Simulation summary

compound & symmetry & system & theory & result \\
\hline
Bi$_{4}$MgO$_{8}$ & P-1 & - & DFT (r2SCAN) & shear modulus 43 GPa; Young's modulus 111 GPa \\
Fe$_{7}$Ni$_{2}$ & P-3m1 & - & DFT (r2SCAN) & energy of formation -0.04 eV/atom \\
ZnIn$_{2}$GeN$_{4}$ & Pmn2$_{1}$ & - & r2SCAN+rVV10 & shear modulus 72 GPa; Young's modulus 188 GPa \\
Pb$_{7}$Ti$_{8}$GeO$_{32}$ & Fmm2 & - & hybrid DFT (HSE06) & volume 11.7 Å³/atom \\
Ta$_{2}$VC$_{3}$ & C2/m & - & DFT-PBEsol & bulk modulus 330 GPa \\
Cu$_{2}$Ga$_{2}$Se$_{3}$S & C2 & - & DFT (r2SCAN) & electronic permittivity by r2SCAN 8.92 \\
ZrTa$_{2}$C & Cmmm & C$_\text{i}$ center & DFT (r2SCAN) & binding energy of one added C atom 1.06 eV; volume that one added C atom takes up 6.8 Å³; change of the cell's net moment with one C atom added 0.00 μB \\
(012) Pb$_{4}$(CO$_{3}$)I$_{6}$·H$_{2}$O surface & P2$_{1}$/m & - & HSE06, with the vacuum from r2SCAN+rVV10 & ionisation energy by HSE06 5.96 eV; electron affinity by HSE06 at the most stable face 3.11 eV \\